First-principles data

AgBiO$_2$ (P2$_1$/m); optB86b-vdW; formation energy -0.87 eV/atom
TlSr$_8$Cu$_{15}$O$_{16}$ (C2/m); HSE06 hybrid DFT; formation energy -1.41 eV/atom
NbGa$_{31}$Sb$_8$As$_{24}$ (R3m); r2SCAN+rVV10; formation energy -0.33 eV/atom
K$_4$MgCl$_6$ (R-3c); r2SCAN+rVV10; formation energy -2.30 eV/atom
RaInAlSe$_4$ (P4/nbm); r2SCAN+rVV10; formation energy -1.35 eV/atom
chalcopyrite ZnSiSb$_2$; HSEsol; formation energy -0.02 eV/atom
TiMo$_5$ (C2/m); r2SCAN meta-GGA; formation energy -0.12 eV/atom
V$_3$Mn$_2$Ru (P4/mmm); r2SCAN meta-GGA; formation energy -0.26 eV/atom
Cu$_2$CdSiS$_4$ (Pc); r2SCAN+rVV10; formation energy -0.63 eV/atom
pyrite-type palladium diantimonide; r2SCAN+rVV10; formation energy -0.35 eV/atom
Rb$_5$As$_2$Br$_2$ (C2/m); r2SCAN+rVV10; formation energy -1.12 eV/atom
TlBiO$_3$ (R-3); r2SCAN meta-GGA; formation energy -0.90 eV/atom
Sc$_2$TlP (R-3m); r2SCAN+rVV10; formation energy -1.04 eV/atom
Mg2Al2S5 (P-3m1); r2SCAN+rVV10; formation energy -1.45 eV/atom
TmCuGa (Imm2); r2SCAN meta-GGA; formation energy -0.60 eV/atom
defect chalcopyrite CdGa2S4 (I-4); r2SCAN+rVV10; formation energy -0.84 eV/atom